Computed values

Formula	Space group	System	Method	Result
MgCd₃Te₄	#160	-	mBJ	hole mass (harmonic mean over directions) 0.374 m_e
NaLiB2C2	P-6m2	+3% uniaxial strain along [0001], other dimensions held	PBEsol	electron effective mass 1.00 m_e
CaEu₂Al₆Ge₆	#162	under biaxial strain of -1.5% in the (0001) plane	PBEsol	volume 20.9 Å³/atom
TlGeS₃	#162	-	r2SCAN+rVV10	hole mass (harmonic mean over directions) 1.051 m_e